DFT results

amorphous InGaZnO4, In atom (with a share of the trapped electrons; neighbours O at 2.11, 2.15, 2.18, 2.35 and 2.38 Å; nearest metal Zn at 2.71 Å; 1.97 Å from the defect) at an O vacancy (charge 0; the missing O was bonded to 3 In and 1 Zn; nearest metals Zn at 1.6 Å, In at 2.0 Å, In at 2.3 Å, In at 2.5 Å and Zn at 3.0 Å)
functional: r2SCAN ΔSCF
remark: not checked against measurements; a learned potential made the glass
In 3d binding energy relative to the average for indium in the defect-free film: -0.45 eV